We ran r2SCAN on OsCs₃O₄ in I4/mmm, No. 139 and found that its lattice constant a is 6.850 Å, its c is 7.903 Å, its density ρ is 5.848 g/cm³ and its ⟨dNN⟩ is 2.323 Å. When carbon dioxide in Pbcn, No. 60 is calculated with HSE06+D3, the calculated Eg (direct) is 8.345 eV. We ran TASK on Al₆InP₇ in R3m, No. 160 and found that its calculated VBM–CBM gap is 1.85 eV. When La6IrO12 in R-3 (+1% biaxial strain in the (0001) plane) is calculated with r2SCAN, the lattice constant a is 10.40 Å, the c is 9.842 Å, the density ρ is 6.574 g/cm³, the ⟨dNN⟩ is 2.205 Å, the distance from lanthanum to the closest atom in its first coordination shell is 2.342 Å and the maximum first-shell bond length around lanthanum is 2.784 Å. We ran LAK on PbGeS₂ in P4/mmm, No. 123 and found that its mean atomic volume is 25.3 Å³/atom. When C₅H₈Se₃ in C2/c, No. 15 is calculated with HSE06+D3, the calculated Eg (direct) is 2.728 eV and the hole effective mass (harmonic mean over directions) is 2.332 m_e. When BiSbS₄ in P1̄, No. 2 is calculated with HSE06+D3 (remark: doubtful: the cells may differ in a second way, such as a distortion that only some of them made, so their differences needn't come from the stated change), the calculated VBM–CBM gap is 1.60 eV. When Ag2CuAl in P4/mmm (on the lattice of Ni2CuAl) is calculated with HSE06, the compression modulus is 431 GPa. We ran ωB97X on Sc₂YLaO₆ in P4/mmm, No. 123 and found that its calculated VBM–CBM gap is 8.87 eV. We ran HSE06 on Zn₂MnSrBaAs₂O₂ in I4mm, No. 107 ((001)-plane biaxial strain: -0.5%) and found that its maximum spin magnetic moment on a single atom is 4.454 Bohr magnetons. When In₂AgNi₂ in P3m1, No. 156 is calculated with r2SCAN (remark: doubtful: it includes the strain energy of another functional's geometry), the formation energy is -0.07 eV per atom. When GaSb in Fm-3m is calculated with AM05, the mean atomic volume is 23.1 Å³/atom. We ran r2SCAN on Co₂Cr₂C in R3̄m, No. 166 and found that its mean atomic volume is 10.5 Å³/atom. When Sr2MnBr6 in R-3 is calculated with r2SCAN, the calculated VBM–CBM gap is 3.40 eV. When SrCoCuZn in R3m (on the lattice of SrPdCuZn) is calculated with PET-OMat-S (machine-learned potential), the G_Hill is 19.06 GPa, the aggregate Young's modulus Y (VRH) is 47.91 GPa, the C11 is 80.98 GPa, the C12 is 29.12 GPa, the C13 is 6.56 GPa and the C33 is 59.15 GPa. We ran HSE06 on Pb3Au2Zn2P4 in P-3m1 (remark: doubtful: it includes the strain energy of another functional's geometry) and found that its formation energy is -0.06 eV per atom. We ran PET-OMat-S (machine-learned potential) on indium(II) selenide in I4/mmm, No. 139 ((001)-plane biaxial strain: -0.5%) and found that its energy relative to the unstrained structure is 0.363 meV per atom and its mean in-plane stress σ∥ (positive = tensile) is -0.456 GPa. When coesite (silicon(IV) oxide) in C2/c, No. 15 ((100)-plane biaxial strain: -2%) is calculated with PBEsol, the energy at which optical absorption first reaches 10 per micrometre is 7.505 eV, the reflectance at 589 nm is 6.304 %, the n at 589 nm is 1.671, the extinction coefficient κ (λ = 589 nm) is 0.000, the n at 193 nm is 1.902 and the extinction coefficient κ (λ = 193 nm) is 0.002. When unstrained SiO2 (coesite, C2/c) is measured, the refractive index is 1.595 (at 589 nm, mean index, natural mineral). When HgZnSSe in P3m1, No. 156 ((101̄0)-plane biaxial strain: -1.5%) is calculated with GW (G0W0@r²SCAN), the calculated VBM–CBM gap is 1.18 eV. We ran r²SCAN+rVV10 on GeSeTe in P1, No. 1 (remark: doubtful: it includes the strain energy of another functional's geometry) and found that its formation energy is -0.11 eV per atom. We ran r2SCAN on Be₃Cd₃S₂Se₄ in P3m1, No. 156 and found that its mean atomic volume is 21.7 Å³/atom. When GdScSn in I4/mmm is calculated with PET-OMat-S (machine-learned potential), the C44 is 24.93 GPa, the Poisson's ratio (Voigt–Reuss–Hill average) is 0.266, the longitudinal wave velocity of the polycrystalline aggregate is 3.793 km/s, the polycrystalline shear wave velocity is 2.143 km/s and the θD^el is 235.4 K. We ran HSE06 on Rh5Cu2 in Immm (+2.4% uniaxial strain along [001], other dimensions held) and found that its calculated VBM–CBM gap is 0.00 eV. We ran PET-MAD-S 1.6 (machine-learned potential) on InGa₆As₅Bi₂ in Imm2, No. 44 ((001)-plane biaxial strain: +2.25%) and found that its energy relative to the unstrained structure is 6.900 meV per atom and its mean in-plane stress σ∥ (positive = tensile) is 1.863 GPa. When AlNb₂TiC₂ in P6₃/mmc, No. 194 is calculated with r2SCAN, the C33 is 345.1 GPa, the C44 is 155.1 GPa, the Poisson's ratio (Voigt–Reuss–Hill average) is 0.220, the longitudinal wave velocity of the polycrystalline aggregate is 8.006 km/s, the polycrystalline shear wave velocity is 4.799 km/s and the θD^el is 671.0 K. We ran r2SCAN on TiRhCoCu in F-43m and found that its formation energy is -0.31 eV per atom. When Ni₂Mo₃Nb₄ in P3̄m1, No. 164 (at the lattice parameters of Nb₄Mo₃Ru₂) is calculated with r2SCAN, the electronic DOS in a window of about ±0.2 eV centered on the Fermi energy is 1.146 states/eV per atom. We ran PET-OMat-S (machine-learned potential) on AlGa₄N₂P₃ in R3m, No. 160 and found that its mean atomic volume is 16.8 Å³/atom. When SnSr₂S₃ in C2/c, No. 15 is calculated with HSE06, the energy difference ΔE with respect to the Immm ordered configuration is 0.583 meV per atom. When Rh₄Zr₃Ti in Pmmm, No. 47 is calculated with r2SCAN, the density ρ is 8.945 g/cm³, the ⟨dNN⟩ is 2.717 Å, the lattice constant a is 3.104 Å, the lattice constant b is 4.608 Å, the c is 9.516 Å and the mean distance between the Rh site and its first-shell neighbors is 2.916 Å. When FrCsMnF5 in Pmmm (on the lattice of FrRbMnF5) is calculated with PBEsol, the compression modulus is 30 GPa. When Zn₂KI₅ in C2, No. 5 is calculated with AM05, the mean atomic volume is 43.8 Å³/atom.